Computed values

Task: estimate the LDA result for Al₃AsGa₂P₄ [Imm2] (under an applied pressure of 8 GPa) (remark: without LO-TO splitting).
Answer: ω_max(Γ) 504 cm⁻¹